Calculated properties

triclinic Cd2Na13 (P-1), (01-1) slab | r²SCAN+rVV10 | surface formation energy 0.32 J m⁻²
rock-salt PbTe (Fm-3m), (210) surface | r²SCAN+rVV10 | surface formation energy 0.43 J m⁻²
hexagonal Nb2ScB6 (P6/mmm), (11-26) slab | r2SCAN | surface formation energy 2.67 J m⁻²
orthorhombic CuRbBr2 (Cmcm), (131) slab | r²SCAN+rVV10 | surface formation energy 0.26 J m⁻²
cubic ZnV3 (Pm-3n), (110) slab | r2SCAN | surface formation energy 2.35 J m⁻²
orthorhombic In5CdMg2 (Pbam), (201) slab | r2SCAN | surface formation energy 0.41 J m⁻²
ScRhGa3 (Pnma), (001) surface | r2SCAN | surface formation energy 1.37 J m⁻²
orthorhombic Pb3In2Cd (Cmmm), (131) slab | r2SCAN (remark: perhaps lowered by a distortion) | surface formation energy 0.32 J m⁻²